Q: What does r²SCAN give for Ba₂ScNaO₄ (P4/mmm) (remark: doubtful)?
A: The static relative permittivity is 27.

Task: estimate the r²SCAN result for Y₂CN₂O₂ (P6₃/mmc) (+2.25% strain along [0001], no Poisson relaxation).
Answer: static relative permittivity 12

Task: estimate the r²SCAN result for LaGaOS2 (Pbcm).
Answer: static relative permittivity 22

Task: estimate the r²SCAN result for CsRbThPbS4 (P2/m).
Answer: static relative permittivity 19

Task: estimate the PBEsol result for Mg₄CdS₅ (R3m).
Answer: static relative permittivity 7

Q: What does PBEsol give for B₂S₃ (boron sulfide) (Cmc2₁) (-0.5% uniaxial strain parallel to [100])?
A: The static relative permittivity is 9.

Q: What does r²SCAN give for ε-bismuth oxide (-3% (100) biaxial strain)?
A: The static relative permittivity is 23.
When unstrained Bi2O3 (P21/c) is measured, the static permittivity is 18.2 (298 K, at 2 MHz).

Q: What does PBEsol+D3(BJ)-ATM give for CaSnF₆ (Fm3̄m)?
A: The static relative permittivity is 5.

Q: What does r²SCAN give for Sr₂MgSbAs (Cmc2₁)?
A: The static relative permittivity is 14.

Task: estimate the r²SCAN result for Mg₄SSe₂Te (P4̄m2) (+1.6% strain along [110], no Poisson relaxation).
Answer: static relative permittivity 7

Q: What does PBEsol give for GaNbO₄ (gallium niobate) (Pnc2)?
A: The static relative permittivity is 27.

Task: estimate the r²SCAN result for RbGaH₄ (F4̄3m) (-0.5% (111) biaxial strain).
Answer: static relative permittivity 5

Task: estimate the PBEsol result for InB₃N₄ (P4̄3m).
Answer: static relative permittivity 13

Task: estimate the PBEsol result for MgZnSeS (P1) (-2.4% (001) biaxial strain).
Answer: static relative permittivity 10

Task: estimate the r²SCAN result for NaCd2InSe3S (Cm) (on the lattice of NaCd2GaSe3S).
Answer: static relative permittivity 8

Q: What does r²SCAN give for NaScBi₂O₆ (R3) (remark: doubtful)?
A: The static relative permittivity is 22.